Calculated properties

PBE gives SnGeSiN₄ (Pm) ((001) in-plane biaxial strain of +1%) a longest distance from Sn to its first shell of neighbours of 2.111 Å and a strain normal to the (001) plane of -0.835 %.

LDA predicts that Sn4Hf3GeN8 (Pm) (+0.5% biaxial strain in the (100) plane) has a longest distance from Sn to its first shell of neighbours of 2.272 Å and a strain normal to the (100) plane of -0.427 %.

PBE+D3(BJ) predicts that SnPtS4 (P2/m) (-2.25% biaxial strain in the (001) plane) has a longest distance from Sn to its first shell of neighbours of 2.565 Å and a strain normal to the (001) plane of 1.027 %.

PBE predicts that Zr2SnPtS8 (C2/m) (-1.2% biaxial strain in the (100) plane) has a longest distance from Sn to its first shell of neighbours of 2.699 Å and a strain normal to the (100) plane of 1.121 %.